Simulation summary

According to ωB97M-V//r2SCAN+rVV10, the etch step *OH + *OH → *O + H2O(g) (H2O forming from OH and a neighbouring OH; once the site has reacted with 2 HCl) on clean m-WO$_3$(001) (A = 1.08 nm² per surface cell) (remark: not checked against measurements; other bonds change too; the initial surface may have a lower form) has a reaction energy (to the separated products, at the best site found) of 0.65 eV.